DFT results

[r²SCAN] double perovskite IrMgCa2O6: formation enthalpy = -2.33 eV atom⁻¹
[r²SCAN] Ta6Au5C4 in P-3m1: formation enthalpy = -0.45 eV atom⁻¹